Simulation summary

Calculations on ZnIn3AsSe4 (space group P1) with r²SCAN+rVV10 and r²SCAN yield a frequency ω of the strongest infrared-active mode of 193 cm⁻¹, an infrared intensity IIR of the strongest IR-active phonon of 288 km/mol, an infrared intensity sum of 1621 km/mol and a highest polar LO phonon frequency of 245 cm⁻¹.
Calculations on indium tellurate (In2TeO6) (space group Pnnm) with r2SCAN yield a gravimetric heat capacity at constant volume (298 K) of 0.369 J/(g K).